Calculated properties

The (0 0 1) facet of YAgSSe (P2_1, monoclinic) (film thickness 13.0 Å) was studied in optPBE-vdW, where its surface energy per unit area equals 0.59 J m-2.

The (1 1 0) facet of Zr4Al (I4/m, tetragonal) (film thickness 14.9 Å) was studied in r²SCAN+SOC (remark: doubtful: it includes the strain energy of another functional's geometry), where its surface energy per unit area equals 2.07 J m-2.